Calculations on an O atom (of a hydroxyl; neighbours Ga at 1.89 Å (which has 4 O), Ga at 1.90 Å (4 O); H at 1.018 Å; 1.02 Å from the defect) at interstitial H (charge +1; as a hydroxyl; nearest metals Ga at 2.3 Å, Ga at 2.5 Å, Ga at 2.6 Å, Ga at 3.0 Å and Ga at 3.2 Å) in amorphous In-Ga oxide (In:Ga = 1:5) (1 eV broadening, energy scale calibrated to ZnO's measured peak) with r2SCAN with half a core hole (remark: such values missed their lab check; a learned potential made the glass) yield an onset of the O K-edge absorption (where the cross-section reaches 0.25 Mb) of 534.49 eV, a centroid of the O K-edge absorption (over 528 to 548 eV) of 540.66 eV and a peak energy of the O K-edge absorption (the only peak) of 540.9 eV.

Calculations on the elementary step RhCl(CO)2* → RhCl(CO)* + CO* on RhAl(110) (Al/Rh termination) precovered with 4.0 C2H5 per nm² (A = 1.01 nm²) with harmonic transition-state theory on RPBE//rev-vdW-DF2 (remark: may be too fast, as any rise to the separated fragments isn't counted) yield a log10 of the forward rate constant in s⁻¹ (200 °C) of 11.1, a log10 of the forward rate constant in s⁻¹ (300 °C) of 11.4, a log10 of the forward rate constant in s⁻¹ (400 °C) of 11.6 and a log10 of the reaction probability per collision from the gas (300 °C, if the layer doesn't block it) of -0.2.

With PBEsol on r2SCAN geometries, we obtain for an Sn atom dissolved interstitially in amorphous Ta2N (relaxed from the largest voids, site-averaged) (remark: not checked against measurements; a learned potential made the glass; an estimate, as the glass settled further at some sites) a solution energy (against bulk Sn) of 0.96 eV.

With r2SCAN, we obtain for a Zn atom (bonded to 4 O; to 5 O without the defect; 4.00 Å from the defect) at an O vacancy (charge 0; the missing O was bonded to 4 Zn; nearest metals Zn at 1.5 Å, Zn at 1.6 Å, Zn at 1.9 Å, Zn at 2.2 Å and Zn at 3.1 Å) in amorphous GaZnO_x (Ga/Zn = 1/2) (remark: such values missed their lab check; a learned potential made the glass) a quadrupole coupling C_Q of ⁶⁷Zn of 38.6 MHz and a field-gradient asymmetry η of 0.56.

With r2SCAN+rVV10, we obtain for a single Ni adatom on Fe(100) (remark: this method missed its lab check on barriers) a hopping diffusion barrier in the easiest direction of 1.025 eV and a barrier for exchange with a surface atom of 0.937 eV.

With PBEsol ΔSCF on r2SCAN+rVV10 geometries, we obtain for a Cl atom (bonded to W, and to Ti of the surface; Cl-W 2.56 Å, Cl-surface Ti 2.45 Å) of intact adsorbed WOCl4 on bare TiN(100) (coverage 0.86 per nm²) (remark: its lab check passed, but had no case like this) a core-level Cl 2p3/2 binding energy (from the Fermi level, calibrated to one measured line) of 198.80 eV.

With r2SCAN, we obtain for Mg on Hf's site next to a vacancy of O in monoclinic HfO2 in P21/c (on the O site with 3 Hf neighbours at a mean 2.08 Å, net spin 0 μB at charge +2 and 1 μB at charge +1) (remark: one charge is never the lowest (negative U); from an extrapolated curve; such values missed their lab check) a relaxation energy (charge +2, from the geometry of charge +1) of 2.45 eV.

With LAK on r2SCAN geometries, we obtain for an O atom (bonded to 3 Ga; 3.33 Å from the defect) at interstitial H (charge -1; as a hydroxyl; nearest metals Ga at 2.5 Å, Zn at 2.6 Å, Ga at 2.7 Å, Zn at 2.8 Å and Ga at 3.0 Å) in amorphous GaZnO_x (Ga/Zn = 5/1) (remark: such values missed their lab check; a learned potential made the glass; metals trap two of the electrons) a quadrupole coupling C_Q of ¹⁷O of 4.36 MHz.

With optB86b-vdW on r2SCAN geometries, we obtain for K incorporated on the Ta sublattice in TaC in Fm-3m, no. 225 (chemical potentials bounded by the elemental phases or spontaneous vacancy formation, competing compounds not considered) (remark: not checked against measurements) a solution energy (Ta-rich, K from bulk K) of 5.68 eV and a solution energy (C-rich, K from bulk K) of 5.09 eV.

With DD-PBE0 on HSE06 geometries, we obtain for the C–Ga complex (C_Al–Ga_Al) in α-Al2O3 in R-3c, no. 167 (charge +2, spin 1/2, about C1 symmetry, nucleus: Ga with 5 O at 1.81 to 2.12 Å, part of the defect, 4.26 Å from the atom with the most spin) a quadrupole coupling eQVzz/h of ⁶⁹Ga of 32.1 MHz and a net spin on the atom (in its Voronoi cell) of 0.000 electrons.

With r2SCAN, we obtain for the Au–B complex (Au_Si–B_Si) in diamond cubic Si (M_tot = 2 μ_B at q = 0, M_tot = 3 μ_B at q = -1) (remark: the spin is unsure; the pair isn't bound at some charges; such values missed their lab check) a relaxation energy (charge 0, from the geometry of charge -1) of 0.05 eV, a Huang Rhys factor (charge 0, from the geometry of charge -1) of 2.4, an effective phonon energy (charge 0, along the 0/-1 configuration coordinate) of 20 meV, a relaxation energy (charge -1, from the geometry of charge 0) of 0.06 eV, a Huang Rhys factor (charge -1, from the geometry of charge 0) of 2.9 and an effective phonon energy (charge -1, along the 0/-1 configuration coordinate) of 21 meV.

Calculations on Ir diffusion by exchange with a vacancy in Ru2Al3 in I4/mmm, no. 139 (on the Ru sublattice, in a pair with one Ru vacancy) with RPBE on r2SCAN geometries (remark: the same calculation in r2SCAN missed its lab check) yield an activation energy of diffusion at a fixed vacancy concentration of 3.16 eV.

With rev-vdW-DF2, we obtain for SiH2I* on Si-terminated tetragonal MoSi2(112) with Br* preadsorbed at 6.5 nm⁻² (A = 1.24 nm²) (remark: this method missed its lab check on clean surfaces; the surface itself rearranges; the layer has a lower arrangement that the search missed) a formation energy (against SiH4(g), HI(g) and H2(g)) of -0.69 eV and a change in adsorption energy from the clean surface (positive if weaker) of 1.03 eV.

With r2SCAN-D4/SMD//B3LYP-D4, we obtain for the Si–N bond-breaking reaction between H3PO4 and Si(NH2)3-NH2 (silicon nitride in the cluster approximation) under aqueous conditions (explicit solvation by 6 further H2O, 1 mol dm⁻³ etchant, by an associative mechanism) (remark: this method missed its lab check; the change with temperature is unreliable; ωB97M-V's Si-N barriers are far below those from measured etch rates) a log10 of the Eyring rate per bond in s⁻¹ (80 °C, 1 mol/L of etchant) of 6.2 and a log10 of the Eyring rate per bond in s⁻¹ (160 °C, 1 mol/L of etchant) of 7.8.

With r2SCAN, we obtain for an In atom (bonded to 5 O at 2.07 to 2.23 Å) in amorphous In2O3 (defect-free, quenched sample 7) (remark: such values missed their lab check, which had only other elements; a learned potential made the glass) a quadrupole coupling C_Q of ¹¹⁵In of 198 MHz and a field-gradient asymmetry η of 0.46.

With r2SCAN+rVV10, we obtain for the band of the torsion of CH3 bonded to C (mixed with the rock of CH3 bonded to C; one mode per cell) at the reacting site after the step Ru(dmbd)(CO)3 → Ru(dmbd)(CO)2* + CO* (dmbd = 2,3-dimethylbutadiene) on Al(111) (clean) (simulation cell of 1.1 nm²) (remark: the product may have lower forms) a share of the named motion in the band of 59 %.

Calculations on a monoclinic P21/c Hf0.5Zr0.5O2 (001) film sandwiched between short-circuited Ir(110) electrodes (8 cation planes thick, ordered alloy, clamped to the polar phase's lattice, twofold axis a along the polar phase's long axis, fcc Ir strained to fit the film, abrupt single-domain model) with LDA on r2SCAN+rVV10 geometries (remark: not checked against measurements) yield an energy relative to the same capacitor with a polar film of -21 meV per formula unit and a part of the energy relative to the polar capacitor that comes from the two interfaces and the field of 0.19 J/m².

With DD-RSH-CAM, we obtain for Pt incorporated on the Si sublattice in zircon (ZrSiO4) a highest stable charge of 2 e and a lowest stable charge of -4 e.

Calculations on the uptake of one C2H2O4 molecule by [Mo(OH)4(H2O)2](aq) to produce [Mo(C2O4)(OH)2(H2O)2](aq) with loss of 2 H2O (ligand, in any protonation state: oxalate) with ωB97M-V/SMD//B3LYP-D4 with no outer waters (remark: not checked against measurements, and ωB97M-V/SMD's mean absolute error on binding constants is 9.3 log units) yield a log10 of the equilibrium constant at 25 °C of 14.4 and a standard Gibbs energy of reaction at 25 °C of -82.3 kJ/mol.

With r2SCAN-D4//ωB97X-D3(BJ), we obtain for the gas-phase dissociative ionization e⁻ + YH(NMe2)2 → Y(NMe2)2 + H⁺ + 2 e⁻ (remark: not checked against measurements) a thermochemical threshold energy at 0 K of 16.56 eV.

Calculations on gaseous RuOCl3 (name: trichlorooxoruthenium) with G0W0@ωB97X-D3(BJ)//ωB97X-D3(BJ) (remark: not checked against measurements) yield a binding energy of occupied level 1 (counted from the highest, with levels of like energy grouped) of 10.2 eV, a binding energy of occupied level 2 (counted from the highest, with levels of like energy grouped) of 10.4 eV, a binding energy of occupied level 3 (counted from the highest, with levels of like energy grouped) of 11.7 eV, a binding energy of occupied level 4 (counted from the highest, with levels of like energy grouped) of 12.0 eV, a binding energy of occupied level 5 (counted from the highest, with levels of like energy grouped) of 12.3 eV and a binding energy of occupied level 6 (counted from the highest, with levels of like energy grouped) of 12.9 eV.

Calculations on the Ca–vacancy complex (Ca_Ga–V_O) in β-Ga2O3 in C2/m, no. 12 (charge +3, spin 1, on the Ga site with 4 O at a mean 1.84 Å and the O site with 3 Ga at a mean 1.91 Å, about C1 symmetry, nucleus: Ga with 6 O at 1.92 to 2.07 Å, 2.07 Å from the atom with the most spin, mean of 2 alike) with PBEsol on HSE06 geometries (remark: the isotropic part lacks core polarization) yield an isotropic ⁶⁹Ga hyperfine coupling a of -24.7 MHz and an axial ⁶⁹Ga hyperfine coupling b (A∥ = a + 2b) of -0.28 MHz.

With r2SCAN+rVV10, we obtain for the reaction Hf-O + NH3 → Hf-NH2 + H-O of one molecule with one Hf-O bond in amorphous HfAl2O5 (at one 2 Å bond picked as typical, with the attacked Hf bonded to 7 O, and the leaving O to 1 Al and 2 Hf at angles of 103° and 121° to the bond) (remark: a learned potential made the glass; other bonds change too; the attacked bond doesn't fully break) a zero-point correction to the transition-state energy (relative to the free gas and the empty glass) of 0.03 eV and a zero-point correction to the reaction energy (from the free gas and the empty glass) of 0.12 eV.

With DD-PBE0 on HSE06 geometries, we obtain for K incorporated on the Zn sublattice in wurtzite ZnO in P6_3mc, no. 186 (charge 0, spin 1/2, about Cs symmetry, nucleus: Zn with 4 O at 1.95 to 1.98 Å, 4.67 Å from the atom with the most spin, mean of 2 alike) (remark: the sign means little, as η is near 1) a quadrupole coupling eQVzz/h of ⁶⁷Zn of -5.28 MHz.